DFT results

According to RPBE, Mg₂TiGeO₆ (space group R3) (+2.4% biaxial strain in the (0001) plane) has an electron effective mass of 1.20 m_e.
According to DFT (PBEsol), silver(II) oxide (AgO) (space group P4₂/mmc) has an elastic constant C13 of 120.1 GPa, an elastic constant C33 of 225.5 GPa, an elastic constant C44 of 5.12 GPa, a Poisson's ratio (Hill average) of 0.459, a longitudinal speed of sound in a polycrystal of 4.347 km/s and a transverse speed of sound in a polycrystal of 1.204 km/s.